crystal	space group	method	result
Mg2Au5Zn	#55	r2SCAN meta-GGA	bare intraband plasma frequency ħω_p 7.24 eV; unscreened plasma energy (minimum over polarisation directions) 7.04 eV; plasmonic FOM (−Re ε/Im ε) at 633 nm 1.5; α_s (opaque sample) 18 %; visible light transmittance of a 10 nm film 28 %; width of the hyperbolic region 0.00 eV
V4Rh5Sb5	I-4	r2SCAN meta-GGA	theoretical electronic band gap 0.6 eV
Mg2Al3CrS8	#166	r2SCAN meta-GGA	elastic modulus c11 152 GPa; elastic modulus c12 59.6 GPa; elastic modulus c13 49.8 GPa; elastic modulus c33 165 GPa; elastic modulus c44 34.0 GPa; elastic modulus c14 17.0 GPa
K2TlYO4	P2/m	r2SCAN meta-GGA	energy separation ΔE to the next valence band 0.01 eV
ordered Cs0.5Rb0.5GdTe2	#187	r²SCAN+rVV10	E_form -1.6 eV atom⁻¹
K3Ce2USe6	C2/m	r²SCAN+rVV10	nearest-neighbour U–Se distance 2.97 Å; nearest-neighbour Ce–Se distance 2.99 Å; nearest-neighbour K–Se distance 3.31 Å
Cs2AgLuBr6	Fm-3m	r²SCAN+rVV10	n-type DOS effective mass 0.28 m_e; effective DOS N_c (T = 300 K) 3.8e+18 per cm³; spacing of the two lowest CBs 0.80 eV; effective mass of a hole (m*_h) 0.86 m_e; valence-band density-of-states effective mass 7.0 m_e; effective density of states in the valence band at 300 K 4.6e+20 per cm³
Cs3PbIn3Br8	#166	r²SCAN+rVV10	per-atom electron population of the occupied Cs(5p) states 6.0; cesium 5p band centre (filled states only, valence band top at zero) -7.78 eV; per-atom electron population of the occupied Pb(6s) states 2.0; lead 6s band centre (filled states only, valence band top at zero) -6.90 eV; per-atom electron population of the occupied Pb(6p) states 1.4; per-atom electron population of the occupied In(5s) states 2.0
Y4InN2S	#187	r2SCAN meta-GGA	volume-specific absorption cross-section σ_abs/V of a small sphere in H₂O (400–700 nm) 26 μm²/μm³; volume-specific absorption cross-section σ_abs/V of a small sphere in H₂O (700–1350 nm) 8.7 μm²/μm³
V3AuN	#74	r2SCAN meta-GGA	nearest-neighbour V–N distance 1.94 Å; nearest-neighbour V–Au distance 2.75 Å
Na6CuF12	#148	r2SCAN meta-GGA	energy above the convex hull 31 meV/atom; E_coh 3.34 eV atom⁻¹; theoretical density 2.89 g/cm3
Ta3Mo2Pd	#123	r2SCAN meta-GGA	bulk modulus K 228 GPa
Rb6PuO6	R-3	r²SCAN+U	μ_0M 0.083 T
Ba2Ca3Au4	#14	r2SCAN meta-GGA	Ba 5d partial density of states at the Fermi level per eV per Ba atom 0.79; Ca 3d partial density of states at the Fermi level per eV per Ca atom 0.37; Au 5d partial density of states at the Fermi level per eV per Au atom 0.034
Ba2AcPuO6	#14	r²SCAN+U	electric field gradient V_zz at Ba -8.93 ×10²¹ V/m²; (V_xx − V_yy)/V_zz at the Ba site 0.17; unsigned quadrupole coupling constant (QCC) of Ba 51.0 MHz; highest Ba NQR frequency 25.6 MHz; electric field gradient V_zz at Ac 9.72 ×10²¹ V/m²; (V_xx − V_yy)/V_zz at the Ac site 0.27
TiVGaN	#164	r2SCAN meta-GGA	mean Ti Bader volume 9.6 Å^3; mean V Bader volume 9.7 Å^3; mean Ga Bader volume 19.1 Å^3; mean N Bader volume 10.4 Å^3
Mg6Pd2Cu	P-3m1	r2SCAN meta-GGA	interband imaginary permittivity ε″ at 3 eV 7.1; interband imaginary permittivity ε″ at 5 eV 3.0
Sr2Pt4AgSi3	#115	r2SCAN meta-GGA	mean atomic volume 19 Å^3/atom
C16H16BrNO2	#2	r²SCAN+rVV10	per-atom electron population of the occupied N(2p) states 3.4; nitrogen 2p band centre (filled states only, valence band top at zero) -4.17 eV; per-atom electron population of the occupied Br(4p) states 5.1; bromine 4p band centre (filled states only, valence band top at zero) -2.51 eV
Pb3Ga3Ge2SbO14	#150	r²SCAN + spin-orbit coupling	valence-band spin-splitting energy 13 meV; SOC-induced conduction-band spin splitting 0.00 meV
Y2ScSe3	Immm	r2SCAN meta-GGA	mean atomic volume 23 Å^3/atom
GdLu7O12	#24	r2SCAN meta-GGA	shear modulus of elasticity 72.1 GPa; modulus of elasticity in tension 188 GPa; Poisson ratio 0.30; theoretical density 9.26 g/cm3; B 160 GPa; universal anisotropic index 0.09
Rb2NaLuI6	Fm-3m	r²SCAN+rVV10	energy separation ΔE to the next valence band 0.00 eV
Pb2InNpBr8	#10	r²SCAN+U	energy above the convex hull 46 meV/atom; theoretical density 5.10 g/cm3
Ni3Zn2Sn2	#160	r2SCAN meta-GGA	per-atom electron population of the occupied Ni(3d) states 9.0; E_F-referenced center of mass of the occupied Ni 3d partial DOS -2.11 eV; per-atom electron population of the occupied Zn(3d) states 10; E_F-referenced center of mass of the occupied Zn 3d partial DOS -7.71 eV; per-atom electron population of the occupied Sn(5s) states 1.5; E_F-referenced center of mass of the occupied Sn 5s partial DOS -8.40 eV
Yb2AmTaO6	P21/c	r2SCAN meta-GGA	density of states at the Fermi energy 0.86 per eV per atom
SrBi2O(BO3)2	#176	r²SCAN+rVV10	bulk modulus divided by modulus of rigidity 2.06; longitudinal elastic wave velocity (v_l) 4.42 km/s; transverse wave speed c_T 2.40 km/s; v_m 2.68 km/s; Θ_D 341 K; theoretical minimum κ_L 0.94 W/(m K)
C26H36MnN2O14	#2	HSE06 hybrid DFT	theoretical electronic band gap 4.0 eV
Li4Sr3Sb4	#71	r²SCAN+rVV10	plasma frequency ω_p 1.09 eV; v_F,rms 3.53 ×10⁵ m/s; ρ_0λ product 158 ×10⁻¹⁶ Ω m²; plasma frequency along the direction where it is lowest 0.37 eV; ω_p,max 1.59 eV; product of bulk resistivity and mean free path (ρ_0λ) along the optimal axis 79.7 ×10⁻¹⁶ Ω m²
Zn2Cr3O8	#2	r²SCAN+U	bulk modulus K 161 GPa
Ra2CeS4	Pbam	r²SCAN+rVV10	energy above the convex hull 15 meV/atom; E_coh 5.07 eV atom⁻¹; theoretical density 5.47 g/cm3; E_form (SOC) -2.216 eV atom⁻¹
La6Co13Sn	#140	r2SCAN meta-GGA	per-atom electron population of the occupied Sn(5s) states 1.3; E_F-referenced center of mass of the occupied Sn 5s partial DOS -7.15 eV; per-atom electron population of the occupied Sn(5p) states 3.0; E_F-referenced center of mass of the occupied Sn 5p partial DOS -1.72 eV